Computed values

tetragonal TaNi13Pd2Al4 (P42/m, tetragonal) by r²SCAN → shear modulus G 95 GPa, Young's modulus (Y) 248 GPa
hexagonal YHf2B6 (P6/mmm, hexagonal), (20-21) surface by r²SCAN → surface formation energy 2.94 J/m²
hexagonal LiSnP (P63mc, hexagonal) by r2SCAN+rVV10 → shear modulus G 19 GPa, Young's modulus (Y) 47 GPa
monoclinic Zn5Ni24VO30 (C2/m, monoclinic) by r2SCAN+U → bulk modulus K 208 GPa
orthorhombic Li3AlP2 (Cmce, orthorhombic) by r²SCAN → net magnetization 0.00 μ_B/atom
trigonal MgNb2O6 (P-3, trigonal) by r²SCAN → net magnetization 0.00 μ_B/atom
orthorhombic Pa2Ni9P (Immm, orthorhombic), compare: mixture by RPBE against the same mixture relaxed again → ΔE_RPBE vs. competing-phase mixture 3 meV atom⁻¹
orthorhombic Nb2Mo3O14 (Pmn21, orthorhombic) by r²SCAN → density ρ 4.31 g/cm3, energy relative to competing phases 17 meV atom⁻¹, cohesive energy 6.02 eV atom⁻¹
Cd14GeTe16 (I-42m) by r2SCAN+rVV10 → V/N 34.5 Å3/atom
Ni13RuO14 (R-3) by r2SCAN+U → shear modulus G 99 GPa, Young's modulus (Y) 258 GPa
orthorhombic MgAl3SnN5 (C2221, orthorhombic) by HSE06 → calculated E_gap 3.61 eV
orthorhombic Mn2AlO6 (Cmmm, orthorhombic), (010) surface by r²SCAN → surface formation energy 0.56 J/m²